Compound & Space group & Case & Method & Remark & Result \\
\hline
InAl2As2Sb & Imm2 & (100) surface, 8.4 Å film & r2SCAN+D3(BJ) & doubtful: it includes the strain energy of another functional's geometry & surface formation energy 0.75 J/m2 \\
Hf4CN & Cmmm & - & DFT (PBEsol) & - & lattice constant a 7.522 Å; b 7.540 Å; cell parameter along the c axis 3.273 Å; crystallographic density D$_x$ 13.24 g/cc; mean nearest-neighbor separation 2.231 Å; minimum atomic pair distance r$_{min}$ 2.226 Å \\